Calculated properties

- Mg4P2Se (P4/mmm): PET-OMat-S (machine-learned potential) (remark: without LO-TO splitting) highest-frequency Γ mode without LO–TO splitting 315 cm⁻¹
- Sb2STe2 (R3m): PBEsol+D3(BJ) (remark: without LO-TO splitting) highest-frequency Γ mode without LO–TO splitting 212 cm⁻¹